Computed values

Crystal & Case & Functional & Remark & ⁶⁹Ga quadrupole coupling constant [MHz] & η$_Q$ & Site spin magnetisation (Voronoi-cell integration) [electrons] & PAW-sphere s spin population of the atom [electrons] & N$_p$↑ − N$_p$↓ in the atom's PAW sphere [electrons] & d-projected spin magnetization within the atom's PAW sphere [electrons] \\
\hline
gallium nitride & substitutional Fe impurity at the Ga site paired with a substitutional B impurity at the Ga site, charge +1, spin 3, about C1 symmetry, nucleus: Ga with 4 N at 1.93 to 1.95 Å, 3.16 Å from the atom with the most spin & HSE & a state with opposed spins is lower; not HSE06's ground state & 11.5 & 0.29 & 0.005 & -0.004 & -0.005 & 0.012 \\